Simulation summary

TiTa2Mo3 in P4/mmm, (110) surface, 4.5 Å film | DFT (r2SCAN) | avg. NN distance r_NN 2.620 Å | height difference between the highest and lowest nuclei in the film 2.141 Å | minimum nearest-neighbour distance 2.602 Å
Mn₃N₂ (manganese nitride), (101) film, thickness ≈ 11 Å, Cd substituted for the outermost Mn | DFT-PBEsol | avg. NN distance r_NN 1.945 Å | vertical height h between the lowest and highest atoms 12.25 Å | substituent–host NN distance in the slab 2.786 Å
SrIn₂P₂ (strontium indium phosphide) in R-3m, (11-20) slab, 6.1-Å-thick slab | DFT (r2SCAN) | avg. NN distance r_NN 2.601 Å | height difference between the highest and lowest nuclei in the film 4.280 Å | minimum nearest-neighbour distance 2.431 Å
Pt4Cu3Sn in I4/mmm, (100) surface, 4.0 Å film | DFT (r2SCAN) | avg. NN distance r_NN 2.589 Å | height difference between the highest and lowest nuclei in the film 2.892 Å | minimum nearest-neighbour distance 2.557 Å
LaVNiP₂ (lanthanum vanadium nickel phosphide) in I-4m2, (1 0 0) slab, 5.7-Å-thick slab | DFT (r2SCAN) | avg. NN distance r_NN 2.414 Å | height difference between the highest and lowest nuclei in the film 3.847 Å | minimum nearest-neighbour distance 2.204 Å
LaVOSe₂ in C2/m, (0 1 0) slab, 7.8-Å-thick slab | DFT (r2SCAN) | avg. NN distance r_NN 2.261 Å | height difference between the highest and lowest nuclei in the film 6.110 Å | minimum nearest-neighbour distance 1.752 Å
intermetallic Nb₆Mo₅Co in Immm, (0 0 1) slab, 13.5-Å-thick slab | DFT (r2SCAN) | avg. NN distance r_NN 2.701 Å | height difference between the highest and lowest nuclei in the film 11.21 Å | minimum nearest-neighbour distance 2.653 Å
NiCu6 in C2/m, (001) surface, 15.0 Å film | DFT-PBEsol | avg. NN distance r_NN 2.474 Å | height difference between the highest and lowest nuclei in the film 13.73 Å | minimum nearest-neighbour distance 2.448 Å
Ti₃Nb₃Ge₂Si in P-62m, (10-10) slab, 5.9-Å-thick slab | DFT (r2SCAN) | avg. NN distance r_NN 2.573 Å | height difference between the highest and lowest nuclei in the film 4.318 Å | minimum nearest-neighbour distance 2.494 Å
NbMoSi (niobium molybdenum silicide) in P-62m, (10-10) slab, 6.0-Å-thick slab | DFT (r2SCAN) | avg. NN distance r_NN 2.562 Å | height difference between the highest and lowest nuclei in the film 4.377 Å | minimum nearest-neighbour distance 2.417 Å
IrAlO4 in Cmmm, (100) surface, 12.4 Å film | DFT (r2SCAN) | avg. NN distance r_NN 1.862 Å | height difference between the highest and lowest nuclei in the film 11.86 Å | minimum nearest-neighbour distance 1.749 Å
Sc₆PAs₅ in C2/m, (0 1 0) slab, 5.7-Å-thick slab | DFT (r2SCAN) | avg. NN distance r_NN 2.655 Å | height difference between the highest and lowest nuclei in the film 4.114 Å | minimum nearest-neighbour distance 2.573 Å
intermetallic TaRhAl₂ in P4/mmm, (1 1 0) slab, 16.5-Å-thick slab | DFT (r2SCAN) | avg. NN distance r_NN 2.604 Å | height difference between the highest and lowest nuclei in the film 14.57 Å | minimum nearest-neighbour distance 2.519 Å
intermetallic Ni₂In₂Bi in P3m1, (11-20) slab, 6.6-Å-thick slab | DFT-PBEsol | avg. NN distance r_NN 2.621 Å | height difference between the highest and lowest nuclei in the film 4.905 Å | minimum nearest-neighbour distance 2.507 Å
intermetallic Sc₅Ni₄Zn in P4/mmm, (1 1 0) slab, 4.5-Å-thick slab | DFT (r2SCAN) | avg. NN distance r_NN 2.497 Å | height difference between the highest and lowest nuclei in the film 2.458 Å | minimum nearest-neighbour distance 2.456 Å
intermetallic Co₂Pt₃Ni₄ in C2/m, (1 0 0) slab, 10.4-Å-thick slab | DFT (r2SCAN) | avg. NN distance r_NN 2.496 Å | height difference between the highest and lowest nuclei in the film 9.563 Å | minimum nearest-neighbour distance 2.430 Å